Simulation summary

formula  case  theory  result
gaseous SnF  name: tin monofluoride  ωB97M-V//ωB97X-D3(BJ)  tin 5p content of the orbital containing the added electron in the relaxed negative ion 95 %; r_rms of the extra electron's orbital in the relaxed anion 2.2 Å
gaseous SnMe3I  name: iodotrimethyltin  ωB97M-V//ωB97X-D3(BJ)  tin 5p content of the orbital containing the added electron in the relaxed negative ion 34 %; iodine 5p content of the orbital containing the added electron in the relaxed negative ion 22 %; tin 5s content of the orbital containing the added electron in the relaxed negative ion 20 %; carbon 2p content of the orbital containing the added electron in the relaxed negative ion 12 %; r_rms of the extra electron's orbital in the relaxed anion 2.5 Å